With PBEsol, we obtain for ordered Cd0.2Mg0.4Zn0.4S0.2Te0.8 (Cm) a formation energy per atom of -0.62 eV atom⁻¹.
Calculations on LaGe2 (R-3m) with PBEsol yield a formation energy per atom of -0.60 eV atom⁻¹.